[rev-vdW-DF2] VRuCoGa (P4mm, tetragonal), (110)-oriented surface, 6.3 Å thick film (remark: doubtful: it includes the strain energy of another functional's geometry): surface energy per unit area = 1.99 J/m^2